Calculated properties

At the r2SCAN, for the best-conducting or the mean polarisation level, Ni2 Si1 Sr1 (space group Pmmn) shows an energy of the lowest plasmon for the best-conducting or the mean polarisation of 13.28 eV.
According to r2SCAN, for the best-conducting or the mean polarisation, C22 Cd5 Nb22 (space group I4/mmm) (remark: above a zero of ε1 at 2.67 eV that is too damped to count) has an energy of the lowest plasmon for the best-conducting or the mean polarisation of 17.85 eV.
According to r2SCAN, for the best-conducting or the mean polarisation, In1 Lu3 (space group Pm-3m) (remark: above a zero of ε1 at 0.79 eV that is too damped to count) has an energy of the lowest plasmon for the best-conducting or the mean polarisation of 13.31 eV.
According to r2SCAN, for the best-conducting or the mean polarisation, Mg1 Pd2 Y2 (space group P4/mbm) has an energy of the lowest plasmon for the best-conducting or the mean polarisation of 11.10 eV.
According to PBEsol, for the best-conducting or the mean polarisation, Pt2AlSn2 (space group P-4m2) (wavelength: 633, thickness: 10) has an energy of the lowest plasmon for the best-conducting or the mean polarisation of 7.26 eV.
At the r2SCAN, for the best-conducting or the mean polarisation level, Ba2 Ca1 Hg2 (space group I4/mmm) shows an energy of the lowest plasmon for the best-conducting or the mean polarisation of 6.84 eV.
At the r2SCAN+rVV10, for the best-conducting or the mean polarisation level, Ag2SbTe3 (space group P-3m1) (remark: above a zero of ε1 at 0.88 eV that is too damped to count) shows an energy of the lowest plasmon for the best-conducting or the mean polarisation of 15.45 eV.
At the r2SCAN+rVV10, for the best-conducting or the mean polarisation level, Sc2HfHg3C2 (space group P-3m1) (remark: above a zero of ε1 at 1.45 eV that is too damped to count) shows an energy of the lowest plasmon for the best-conducting or the mean polarisation of 12.89 eV.
According to r2SCAN, for the best-conducting or the mean polarisation, Lu1 Ni2 Si2 (space group I4/mmm) (remark: above a zero of ε1 at 2.33 eV that is too damped to count) has an energy of the lowest plasmon for the best-conducting or the mean polarisation of 17.49 eV.
At the PBEsol, for the best-conducting or the mean polarisation level, Mg1 P2 Zn1 (space group P4/mmm) (wavelength: 532, thickness: 10) shows an energy of the lowest plasmon for the best-conducting or the mean polarisation of 17.10 eV.
According to r2SCAN, for the best-conducting or the mean polarisation, In3 Li2 Mg1 (space group Pmma) has an energy of the lowest plasmon for the best-conducting or the mean polarisation of 11.52 eV.
At the PBEsol, for the best-conducting or the mean polarisation level, Cu1 In1 Mg1 (space group P6_3/mmc) (wavelength: 250, thickness: 10) shows an energy of the lowest plasmon for the best-conducting or the mean polarisation of 11.92 eV.
According to r2SCAN+rVV10, for the best-conducting or the mean polarisation, Ir1 Zr2 (space group I4/mcm) (remark: above a zero of ε1 at 0.45 eV that is too damped to count) has an energy of the lowest plasmon for the best-conducting or the mean polarisation of 15.65 eV.
According to r2SCAN, for the best-conducting or the mean polarisation, Al6 Ba7 Ni1 Si7 (space group P-6m2) (remark: above a zero of ε1 at 1.28 eV that is too damped to count) has an energy of the lowest plasmon for the best-conducting or the mean polarisation of 11.23 eV.
According to r2SCAN+rVV10, for the best-conducting or the mean polarisation, F6 Hg2 In1 Nb1 (space group P-31m) has an energy of the lowest plasmon for the best-conducting or the mean polarisation of 4.58 eV.
According to r2SCAN, for the best-conducting or the mean polarisation, Al6 Au2 Pt1 (space group Immm) has an energy of the lowest plasmon for the best-conducting or the mean polarisation of 2.58 eV.
According to PBE, for the best-conducting or the mean polarisation, KBaAg (space group Cmcm) (wavelength: 530, thickness: 10) has an energy of the lowest plasmon for the best-conducting or the mean polarisation of 3.85 eV.
According to r2SCAN, for the best-conducting or the mean polarisation, SrTlIn (space group P63mc) has an energy of the lowest plasmon for the best-conducting or the mean polarisation of 10.14 eV.
At the r2SCAN, for the best-conducting or the mean polarisation level, Cu1 Ge1 Zn1 (space group F-43m) (remark: above a zero of ε1 at 2.07 eV that is too damped to count) shows an energy of the lowest plasmon for the best-conducting or the mean polarisation of 15.45 eV.
According to r2SCAN, for the best-conducting or the mean polarisation, Li3Hg (space group Fm-3m) has an energy of the lowest plasmon for the best-conducting or the mean polarisation of 5.07 eV.
According to r2SCAN+rVV10, for the best-conducting or the mean polarisation, Bi4 K5 (space group C2/m) has an energy of the lowest plasmon for the best-conducting or the mean polarisation of 0.86 eV.
According to PBEsol, for the best-conducting or the mean polarisation, Ba1 Bi1 Tl2 (space group Fm-3m) (wavelength: 300, thickness: 10) (remark: above a zero of ε1 at 1.32 eV that is too damped to count) has an energy of the lowest plasmon for the best-conducting or the mean polarisation of 10.21 eV.
According to r2SCAN, for the best-conducting or the mean polarisation, Au1 Rb2 (space group Fm-3m) has an energy of the lowest plasmon for the best-conducting or the mean polarisation of 2.53 eV.
According to PBEsol, for the best-conducting or the mean polarisation, C6 Ca2 Pd1 Si1 (space group P-6m2) (wavelength: 633, thickness: 10) (remark: above a zero of ε1 at 2.73 eV that is too damped to count) has an energy of the lowest plasmon for the best-conducting or the mean polarisation of 18.66 eV.